According to GGA-PBEsol, Sr2AsBr [R-3m] (on the lattice of Sr2AsCl) has a Debye temperature from elastic constants of 236.3 K.
At the GGA-PBEsol level, Cs2CuAsCl6 [Fm-3m] shows a Debye temperature from elastic constants of 213.0 K.
At the GGA-PBEsol level, CaAuAs [P-6m2, hexagonal] shows a Debye temperature from elastic constants of 223.8 K.
According to r²SCAN, Sr4AuZn3 [Pmm2, orthorhombic] has a Debye temperature from elastic constants of 161.8 K.
According to GGA-PBEsol, CsCrP2S7 [C2, monoclinic] has a Debye temperature from elastic constants of 178.9 K.
According to EAM (force field), PtCoAl [Pnma, orthorhombic] has a Debye temperature from elastic constants of 316.1 K.
At the PET-OMat-S (machine-learned potential) level, Al4N3P [Amm2, orthorhombic] shows a Debye temperature from elastic constants of 725.2 K.
At the PET-OMat-S (machine-learned potential) level, LaY4 [Cmmm, orthorhombic] shows a Debye temperature from elastic constants of 192.0 K.
At the MACE-MPA-0 (machine-learned potential) level, MnCu2Sn [I4/mmm, tetragonal] (remark: not the ground state) shows a Debye temperature from elastic constants of 288.2 K.
At the GGA-PBEsol level, LiIn2AsS2 [I-4m2] shows a Debye temperature from elastic constants of 245.7 K.
According to GGA-PBEsol, Nb3Co4Ge2Si2 [Immm] has a Debye temperature from elastic constants of 525.9 K.
At the r²SCAN level, Mg4La2PtCd [Amm2, orthorhombic] shows a Debye temperature from elastic constants of 234.7 K.
At the GGA-PBEsol level, RbPH [P1, triclinic] shows a Debye temperature from elastic constants of 137.1 K.
At the GGA-PBEsol level, Re5In [Cmmm] shows a Debye temperature from elastic constants of 288.1 K.
At the r²SCAN level, Ti6MoCu [Pmmm, orthorhombic] shows a Debye temperature from elastic constants of 383.8 K.
According to GGA-PBEsol, Na2Al2SeS3 [C2, monoclinic] has a Debye temperature from elastic constants of 243.1 K.
At the GGA-PBEsol level, Hf4Ga3Al [Pmm2, orthorhombic] shows a Debye temperature from elastic constants of 315.1 K.
According to r²SCAN, 4H-Si [P63/mmc] has a Debye temperature from elastic constants of 659.3 K. In the lab, Si (phase not stated) shows a Debye temperature of 645 K (low-temperature value).
According to HSE06, YFe [P63/mmc, hexagonal] has a Debye temperature from elastic constants of 343.3 K.
At the SG4 level, Li5HF4 [R-3m, rhombohedral] shows a Debye temperature from elastic constants of 758.6 K.
According to r²SCAN, NaInAsH [P63mc, hexagonal] has a Debye temperature from elastic constants of 265.5 K.
At the r²SCAN level, Sc2TiPd [P4/mmm, tetragonal] shows a Debye temperature from elastic constants of 356.6 K.
According to r²SCAN, CdScPS [R3m, rhombohedral] has a Debye temperature from elastic constants of 227.6 K.
At the GGA-PBEsol level, bct elemental tin [I4/mmm, tetragonal] shows a Debye temperature from elastic constants of 150.3 K. Experimentally, Sn (phase not stated) has a Debye temperature of 195 K (0 K, calorimetric, low-temperature limit).